Calculated properties

PET-OMat-S (machine-learned potential) gives Ce₂GaSb₄As (I4mm) (-1.2% biaxial strain parallel to (001)) a ΔE vs. the undeformed cell of 2.769 meV per atom and a mean in-plane normal stress in the tension-positive convention of -1.515 GPa.